SnO2 (P42/mnm) with S on 3.12% of the O sites (1.7×10²¹ cm⁻³), periodic array of neutral dopants, at the undoped r2SCAN lattice, site symmetry m, no spin-orbit coupling
functional: TASK on r2SCAN geometries
remark: not checked against measurements; another form is close in energy, and other methods may prefer it; the valence band edge is ill-defined
calculated mean energy of the S p level in the gap (above the valence band edge): 0.40 eV
calculated bottom of the S p level in the gap (above the valence band edge): 0.37 eV
calculated top of the S p level in the gap (above the valence band edge): 0.44 eV
filling of the S p level in the gap: 100 %
share on S of the S p level in the gap: 47 %